DFT results

PBE gives a (110) slab of Ti₃Mo₄ [C2/m] (4.2 Å film) a work function of 4.32 eV. PBE gives a (0001) slab of D024 TiNi₃ (14.6 Å film) an avg. NN distance r_NN of 2.488 Å, a film thickness (nucleus to nucleus) of 12.43 Å and a min. internuclear distance of 2.443 Å. LDA gives a neutral In interstitial in InSb-I (32-atom cell, In-rich) (remark: doubtful: it includes the strain energy of another functional's geometry) an E_f of 0.62 eV. PBEsol predicts that Na2CoAlO4 [C2/m] has a formation enthalpy of -2.01 eV/atom.